Computed values

## InGaZnO4 in the amorphous phase, O atom (bonded to 3 In and 1 Ga at 2.03 to 2.50 Å), pristine structure from quench run 4
r²SCAN results
remark: such values missed their lab check; a learned potential made the glass
electric quadrupole coupling constant C_Q of the O-17 nucleus: 5.10 MHz
quadrupolar asymmetry parameter η_Q: 0.54